Calculated properties

Compound	Symmetry	Functional	Current spin polarization P (majority minus minority) [%]	Minimum directional plasma frequency [eV]	Maximum directional plasma frequency ω_p,max [eV]	ρ_0λ [10⁻¹⁶ Ω m²]	Resistivity–mean free path product along the most favorable axis [10⁻¹⁶ Ω m²]	ρ × λ (worst-case axis) [10⁻¹⁶ Ω m²]
Sc3HfN4	Pm-3m, cubic	r2SCAN meta-GGA	0.00	5.06	5.06	17.6	17.6	17.6